DFT results

Crystal & Space group & Functional & Elastic modulus c$_{46}$ [GPa] \\
\hline
PdGeSbO$_{6}$ & #15 & DFT (r2SCAN) & -11.5 \\